With r²SCAN+D3(BJ)-ATM+SOC, we obtain for La2ZnCu (Amm2) a formation energy of -0.2 eV/atom.

With DFT-LDA, we obtain for Zn3Ru (P6_3/mmc) a formation energy of -0.1 eV/atom.

With MACE-MPA-0 (machine-learned potential), we obtain for Pb4O2SBr2 (C2/m) a formation energy of -1.1 eV/atom.

Calculations on Sr2ZrO4 (Pbam) with DFT-LDA (remark: doubtful: it includes the strain energy of another functional's geometry) yield a formation energy of -3.6 eV/atom.